First-principles data

| Compound | Space group | Method | Median phonon energy weighted by contribution to the resistivity at 77 K [meV] |
|---|---|---|---|
| tetragonal Zr5Ni4Al | #83 | r²SCAN | 12 |